DFT results

formula  symmetry  theory  lowest optical phonon at the zone centre (negative if imaginary) [cm⁻¹]
ErAlO3  R-3c  SevenNet-0 (machine-learned potential)  -85.72